B3LYP-D4/C-PCM predicts that breaking of the W–O bond in the WO3 model compound WO2(OH)-OWO2OH by the HO2⁻ ion (its O–O bond remaining unbroken) under aqueous conditions (3 further explicit waters, etchant at 1 mol/L, a path on which the metal first binds the new group) (remark: this method missed its lab check; the metal has fewer neighbors than in many solids, so may react far more easily than its film; the metal may hold too few waters; ωB97M-V's barriers on metals are below measured ones; forms with a further bridge, which can be much lower, were left out) has a ΔG(lower → upper point) at T = 25 °C using the barrier-determining pair from ωB97M-V of 44.5 kJ/mol.
B3LYP-D4/C-PCM gives the aqueous cleavage of the Si-O bond of Si(OH)2F-OSiH3 (a cluster model of SiO2) by HF (6 further explicit waters, etchant at 1 mol/L, associative path) (remark: this method missed its lab check) a ΔG(lower → upper point) at T = 25 °C using the barrier-determining pair from ωB97M-V of 43.8 kJ/mol.
B3LYP-D4/C-PCM gives the aqueous oxidation of the Si-P bond of SiH2(OH)-PH2 (a cluster model of phosphorus-doped silicon) by peracetic acid with HF (3 further explicit waters, etchant at 1 mol/L, its parts already together, multistep oxidation) (remark: this method missed its lab check; a lower path may exist) a ΔG(lower → upper point) at T = 25 °C using the barrier-determining pair from ωB97M-V of 75.2 kJ/mol.
B3LYP-D4/C-PCM gives the aqueous cleavage of the Si-O bond of Si(OSiH3)F2-OSiH3 (a cluster model of SiO2) by H3PO4 (2 further explicit waters, etchant at 1 mol/L, associative path) (remark: this method missed its lab check) a ΔG(lower → upper point) at T = 25 °C using the barrier-determining pair from ωB97M-V of 56.1 kJ/mol.